{"formula": "(2×2)-O/Ir(111) (¼ ML, fcc hollow) after adsorption of 7.9 F per nm²", "case": "1.02 nm² cell", "xc": "r²SCAN+rVV10", "remark": "a rebuilt layer, which a real surface needn't reach; from a provisional projection", "arithmetic mean of the F-Ir ICOHP over added F atoms bonded to 1 Ir [eV]": -4.22, "mean ICOBI per F–Ir bond, added F with 1 Ir neighbours": 0.48}